Computed values

Task: estimate the PET-OMAD-S (machine-learned potential) result for KAlSeS (space group P1̄, No. 2) (P-1 order with 43% unlike pairs).
Answer: Voigt–Reuss–Hill shear modulus 9.22 GPa, modulus of elasticity (Hill average) 23.37 GPa, largest normal-mode wavenumber at the simulation cell's Brillouin-zone center 484.2 cm-1, energy relative to the ordered C2 structure -1.296 meV/atom, Poisson's ratio (Voigt–Reuss–Hill average) 0.267 and polycrystalline P-wave velocity 3.304 km s⁻¹

Task: estimate the PET-OMat-S (machine-learned potential) result for Sr₃SiH₂ (space group Cmcm, No. 63).
Answer: Voigt–Reuss–Hill shear modulus 19.59 GPa, modulus of elasticity (Hill average) 48.08 GPa, Poisson's ratio (Voigt–Reuss–Hill average) 0.227, polycrystalline P-wave velocity 4.180 km s⁻¹, transverse elastic wave velocity in the polycrystal 2.484 km s⁻¹ and θD from elastic constants 278.1 K

Task: estimate the PET-OMat-S (machine-learned potential) result for Fe₅Sn (space group P4/mmm, No. 123).
Answer: Voigt–Reuss–Hill shear modulus 56.13 GPa, modulus of elasticity (Hill average) 137.5 GPa, elastic stiffness constant C11 118.9 GPa, elastic stiffness constant C12 48.55 GPa, elastic stiffness constant C13 68.94 GPa and elastic stiffness constant C33 156.0 GPa

Q: What does MACE-MPA-0 (machine-learned potential) give for Ca₂LiZn₃Al₄ (space group P4̄m2, No. 115)?
A: The Voigt–Reuss–Hill shear modulus is 23.66 GPa, the modulus of elasticity (Hill average) is 61.13 GPa, the elastic stiffness constant C11 is 66.22 GPa, the elastic stiffness constant C12 is 38.24 GPa, the elastic stiffness constant C13 is 40.42 GPa and the elastic stiffness constant C33 is 70.58 GPa.

Q: What does EAM (force field) give for Co4Ag3Al (space group Cm)?
A: The Voigt–Reuss–Hill shear modulus is 41.04 GPa, the modulus of elasticity (Hill average) is 111.3 GPa, the Poisson's ratio (Voigt–Reuss–Hill average) is 0.356, the polycrystalline P-wave velocity is 4.619 km s⁻¹, the transverse elastic wave velocity in the polycrystal is 2.181 km s⁻¹ and the θD from elastic constants is 302.4 K.

Q: What does MACE-MPA-0 (machine-learned potential) give for Cu₃Ni₃Cd₂ (space group Pmmm, No. 47)?
A: The Voigt–Reuss–Hill shear modulus is 52.00 GPa, the modulus of elasticity (Hill average) is 137.1 GPa, the Poisson's ratio (Voigt–Reuss–Hill average) is 0.318, the polycrystalline P-wave velocity is 4.635 km s⁻¹, the transverse elastic wave velocity in the polycrystal is 2.394 km s⁻¹ and the θD from elastic constants is 334.8 K.

Task: estimate the rVV10 result for C₅₀H₄₈N₆Se₂ (space group P1̄, No. 2).
Answer: Voigt–Reuss–Hill shear modulus 3.57 GPa, modulus of elasticity (Hill average) 9.60 GPa and Poisson's ratio (Voigt–Reuss–Hill average) 0.343

Task: estimate the PET-OMat-S (machine-learned potential) result for Hf₃B₂ (space group P4/mbm, No. 127) (on the lattice of Ta3B2).
Answer: Voigt–Reuss–Hill shear modulus 111.6 GPa, modulus of elasticity (Hill average) 290.9 GPa, elastic stiffness constant C11 402.9 GPa, elastic stiffness constant C12 162.6 GPa, elastic stiffness constant C13 203.9 GPa and elastic stiffness constant C33 291.9 GPa

Q: What does SevenNet-0 (machine-learned potential) give for CaYB₂Se₆ (space group R3̄, No. 148)?
A: The Voigt–Reuss–Hill shear modulus is 9.84 GPa, the modulus of elasticity (Hill average) is 27.08 GPa, the elastic stiffness constant C11 is 51.77 GPa, the elastic stiffness constant C12 is 33.06 GPa, the elastic stiffness constant C13 is 28.52 GPa and the elastic stiffness constant C33 is 45.59 GPa.

Q: What does PET-OMat-S (machine-learned potential) give for Ba₃Sn₂Ge₂ (space group Immm, No. 71)?
A: The Voigt–Reuss–Hill shear modulus is 11.89 GPa, the modulus of elasticity (Hill average) is 31.38 GPa, the Poisson's ratio (Voigt–Reuss–Hill average) is 0.320, the polycrystalline P-wave velocity is 2.896 km s⁻¹, the transverse elastic wave velocity in the polycrystal is 1.490 km s⁻¹ and the θD from elastic constants is 151.6 K.

Q: What does PET-OMat-S (machine-learned potential) give for MnPt₁₀ (space group C2/m, No. 12)?
A: The Voigt–Reuss–Hill shear modulus is 57.68 GPa, the modulus of elasticity (Hill average) is 158.7 GPa, the Poisson's ratio (Voigt–Reuss–Hill average) is 0.375, the polycrystalline P-wave velocity is 3.837 km s⁻¹, the transverse elastic wave velocity in the polycrystal is 1.713 km s⁻¹ and the θD from elastic constants is 231.3 K.

Q: What does GGA-PBEsol give for Ba₂Mg₂AsSbF₂ (space group P4mm, No. 99)?
A: The Voigt–Reuss–Hill shear modulus is 26.89 GPa, the modulus of elasticity (Hill average) is 67.29 GPa, the elastic stiffness constant C11 is 95.85 GPa, the elastic stiffness constant C12 is 18.78 GPa and the elastic stiffness constant C13 is 32.35 GPa.

Q: What does SevenNet-0+D3(BJ) (machine-learned potential) give for La₂ScAlO₆ (space group C2/m, No. 12)?
A: The Voigt–Reuss–Hill shear modulus is 61.18 GPa, the modulus of elasticity (Hill average) is 163.3 GPa, the Poisson's ratio (Voigt–Reuss–Hill average) is 0.334, the polycrystalline P-wave velocity is 6.325 km s⁻¹, the transverse elastic wave velocity in the polycrystal is 3.156 km s⁻¹ and the θD from elastic constants is 459.8 K.

Task: estimate the MACE-MPA-0 (machine-learned potential) result for USn₃ (space group Pm3̄m, No. 221) (remark: not the ground state).
Answer: Voigt–Reuss–Hill shear modulus 25.81 GPa, modulus of elasticity (Hill average) 70.18 GPa, elastic stiffness constant C11 106.3 GPa, elastic stiffness constant C12 71.65 GPa, elastic stiffness constant C44 33.74 GPa and Poisson's ratio (Voigt–Reuss–Hill average) 0.359

Task: estimate the PET-OMat-S (machine-learned potential) result for Cs₂PdIClBr₂ (space group Pm, No. 6).
Answer: Voigt–Reuss–Hill shear modulus 4.52 GPa, modulus of elasticity (Hill average) 11.31 GPa, Poisson's ratio (Voigt–Reuss–Hill average) 0.252, polycrystalline P-wave velocity 1.932 km s⁻¹, transverse elastic wave velocity in the polycrystal 1.113 km s⁻¹ and θD from elastic constants 103.3 K

Q: What does r2SCAN meta-GGA give for Sr2CuGe (space group R3m) (remark: doubtful: differences from other cells or methods may come from unequal k-meshes, smearings or other settings)?
A: The Voigt–Reuss–Hill shear modulus is 9.55 GPa, the modulus of elasticity (Hill average) is 24.99 GPa, the elastic stiffness constant C11 is 53.19 GPa, the elastic stiffness constant C12 is 4.18 GPa, the elastic stiffness constant C13 is 15.78 GPa and the elastic stiffness constant C33 is 24.52 GPa.

Q: What does PET-OMat-S (machine-learned potential) give for Sc4SnSe3 (space group Cmmm)?
A: The Voigt–Reuss–Hill shear modulus is 37.36 GPa, the modulus of elasticity (Hill average) is 95.52 GPa, the Poisson's ratio (Voigt–Reuss–Hill average) is 0.278, the polycrystalline P-wave velocity is 4.893 km s⁻¹, the transverse elastic wave velocity in the polycrystal is 2.712 km s⁻¹ and the θD from elastic constants is 321.6 K.

Task: estimate the MACE-MPA-0 (machine-learned potential) result for K2MgCoH6 (space group P-3m1).
Answer: Voigt–Reuss–Hill shear modulus 15.30 GPa, modulus of elasticity (Hill average) 38.81 GPa, elastic stiffness constant C11 48.03 GPa, elastic stiffness constant C12 18.64 GPa, elastic stiffness constant C13 3.29 GPa and elastic stiffness constant C33 113.7 GPa

Q: What does SevenNet-0 (machine-learned potential) give for BaEuAg2Cu2Ge4 (space group C222)?
A: The Voigt–Reuss–Hill shear modulus is 18.05 GPa, the modulus of elasticity (Hill average) is 49.53 GPa, the Poisson's ratio (Voigt–Reuss–Hill average) is 0.372, the polycrystalline P-wave velocity is 3.473 km s⁻¹, the transverse elastic wave velocity in the polycrystal is 1.570 km s⁻¹ and the θD from elastic constants is 191.3 K.

Task: estimate the r2SCAN meta-GGA result for vacancy-ordered double perovskite Cs2SnCl6 (space group Fm-3m).
Answer: Voigt–Reuss–Hill shear modulus 6.41 GPa, modulus of elasticity (Hill average) 16.28 GPa, elastic stiffness constant C11 18.03 GPa, elastic stiffness constant C12 8.69 GPa and elastic stiffness constant C44 7.93 GPa

Task: estimate the vdW-DF2 result for CO₂ (space group P4₂/mnm, No. 136).
Answer: Voigt–Reuss–Hill shear modulus 5.95 GPa, modulus of elasticity (Hill average) 15.77 GPa, elastic stiffness constant C11 18.61 GPa, elastic stiffness constant C12 12.07 GPa and elastic stiffness constant C13 13.85 GPa
In the lab, CO2 (solid, Pa-3) shows a Young's modulus of 13.12 GPa (80 K).

Q: What does EAM (force field) give for Ag7Cu (space group P4/mmm)?
A: The Voigt–Reuss–Hill shear modulus is 32.74 GPa, the modulus of elasticity (Hill average) is 89.41 GPa, the elastic stiffness constant C11 is 167.0 GPa, the elastic stiffness constant C12 is 66.25 GPa, the elastic stiffness constant C13 is 99.11 GPa and the elastic stiffness constant C33 is 133.6 GPa.

Task: estimate the SevenNet-l3i5 (machine-learned potential) result for Sc₃RuIr₂Ga₃ (space group P6̄2m, No. 189).
Answer: Voigt–Reuss–Hill shear modulus 26.02 GPa, modulus of elasticity (Hill average) 73.51 GPa, elastic stiffness constant C11 202.2 GPa, elastic stiffness constant C12 144.8 GPa, elastic stiffness constant C13 118.2 GPa and elastic stiffness constant C33 140.9 GPa

Q: What does PET-OMat-S (machine-learned potential) give for Hf₂IrAl₅ (space group C2/m, No. 12)?
A: The Voigt–Reuss–Hill shear modulus is 46.31 GPa, the modulus of elasticity (Hill average) is 123.1 GPa, the Poisson's ratio (Voigt–Reuss–Hill average) is 0.329, the polycrystalline P-wave velocity is 4.693 km s⁻¹, the transverse elastic wave velocity in the polycrystal is 2.371 km s⁻¹ and the θD from elastic constants is 306.4 K.